According to r²SCAN shifted to the HSE06 gap, Li3YNp2Se6 [C2/m] has a refractive index at long wavelengths of 2.61, an electronic permittivity of 6.79, a refractive index at 589 nm of 3.07, a birefringence at long wavelengths of 0.342, a birefringence at 589 nm of 0.759 and an onset of direct absorption at 1 per μm of 1.83 eV.
According to r2SCAN, ordered Rb₀.₅K₀.₅Fe₂S₃ [Amm2, #38] has an electron mass (along a) of 11 m_e, an electron mass (along b) of 17 m_e and an electron mass (along c) of 18 m_e.
According to r²SCAN shifted to the HSE06 gap, Ag2CdSiTeS3 [Cm] has a refractive index at 589 nm (along b) of 2.64, a refractive index at 589 nm (at 3° from c) of 2.78 and a refractive index at 589 nm (nearly perpendicular to the bc plane) of 2.91.
At the r2SCAN level, SrMgGa₃ [I4̄m2, #119] shows an elastic constant (C11) of 95.7 GPa, an elastic constant (C12) of 33.7 GPa, an elastic constant (C13) of 24.6 GPa, an elastic constant (C33) of 110 GPa, an elastic constant (C44) of 48.1 GPa and an elastic constant (C66) of 39.5 GPa.
At the r²SCAN+U+rVV10 level, Ag₆MnBr₁₂ [R3̄, #148] shows a nearest neighbours (Ag–Br) of 2.60 Å and a nearest neighbours (Mn–Br) of 2.63 Å.
At the r2SCAN level, Mg₂ZnIn [Pmmm, #47] shows an absorption of a small sphere in water (400 to 700 nm) of 6.7 μm²/μm³ and an absorption of a small sphere in water (700 to 1350 nm) of 1.9 μm²/μm³.
At the r2SCAN level, Y11Cu4Zn9 [Cmmm] shows a field gradient Vzz (Cu) of 4.44 ×10²¹ V/m², a field gradient's asymmetry (Cu) of 0.42, a quadrupole coupling size (Cu) of 23.6 MHz and a highest NQR line (Cu) of 12.1 MHz.
At the r2SCAN level, SrGaZr2N4 [Cmcm] shows a resistivity times mean free path along worst axis of 93.2 ×10⁻¹⁶ Ω m².
At the r2SCAN level, ScZr₂N₂ [Immm, #71] shows an interband ε2 (3 eV) of 9.7 and an interband ε2 (5 eV) of 5.2.
According to r2SCAN, Ni4InSb [Cmcm] has an elastic constant (C11) of 222 GPa, an elastic constant (C12) of 118 GPa, an elastic constant (C13) of 117 GPa, an elastic constant (C22) of 247 GPa, an elastic constant (C23) of 85.5 GPa and an elastic constant (C33) of 281 GPa.
According to r2SCAN, Pa₃PuN₇ [Cmcm, #63] has a volume of 14 Å³/atom.
According to r2SCAN, Ca₂Rh₂As [Fdd2, #43] has an interband ε2 (0.5 eV) of 33, an interband ε2 (0.75 eV) of 38, an interband ε2 (1 eV) of 32, an interband ε2 (1.25 eV) of 23, an interband ε2 (1.5 eV) of 18 and an interband ε2 (2 eV) of 12.
At the r2SCAN level, Tl4CaU3O12 [Im-3m] shows a calculated band gap of 1.8 eV.
According to r²SCAN+rVV10, the 237Np Mössbauer effect in K₄Pa₃NpSe₈ [R3̄m, #166] has an isomer shift against NpAl2 (Np) of 22 mm/s.
At the r2SCAN level, BaIrIn₃ [Pm3̄m, #221] shows a volume of 28 Å³/atom.
At the r2SCAN level, Hg2V2O7 [Pnma] shows an elastic constant (C11) of 162 GPa, an elastic constant (C12) of 79.4 GPa, an elastic constant (C13) of 90.8 GPa, an elastic constant (C22) of 195 GPa, an elastic constant (C23) of 74.4 GPa and an elastic constant (C33) of 120 GPa.
At the r²SCAN+rVV10 level, Ra₆S₅ [C2/m, #12] shows a resistivity times mean free path along worst axis of 164 ×10⁻¹⁶ Ω m².
According to r2SCAN, YNiRuGa2 [I-4m2] has a mean Bader basin volume (Y) of 15.7 Å³, a mean Bader basin volume (Ni) of 15.3 Å³, a mean Bader basin volume (Ru) of 20.5 Å³ and a mean Bader basin volume (Ga) of 16.7 Å³.
According to r²SCAN+rVV10, C18H17ClO2S [P-1] has an electrons per atom (filled shells, C 2p) of 2.8, a band centre from the valence band top (filled shells, C 2p) of -5.03 eV, an electrons per atom (filled shells, H 1s) of 0.7, a band centre from the valence band top (filled shells, H 1s) of -5.40 eV, an electrons per atom (filled shells, O 2p) of 4.5 and a band centre from the valence band top (filled shells, O 2p) of -4.34 eV.
According to r2SCAN, Na₂Cu₂S₃ [C2/m, #12] has a volume of 18 Å³/atom.
At the r2SCAN level, Ta₂Pd₉Zn [P4/mmm, #123] shows an energy of formation of -0.5 eV/atom.
At the r2SCAN level, K₄GeO₄ (potassium orthogermanate) [P2₁/c, #14] shows a shear modulus of 10.1 GPa, a Young's modulus of 27.8 GPa, a Poisson ratio of 0.37, a density of 2.93 g/cm³, a hydrostatic bulk modulus of 36.6 GPa and a universal anisotropy index of 5.7.
According to r²SCAN+rVV10, C₇H₄BClF₃KO [P2₁/c, #14] has an elastic constant (C11) of 29.3 GPa, an elastic constant (C12) of 13.1 GPa, an elastic constant (C13) of 4.8 GPa, an elastic constant (C22) of 32.2 GPa, an elastic constant (C23) of 5.5 GPa and an elastic constant (C33) of 30.9 GPa.
At the r²SCAN+U+rVV10 level, Rb₂AgVBr₆ [C2/m, #12] shows a net moment of 0.0 μB/atom.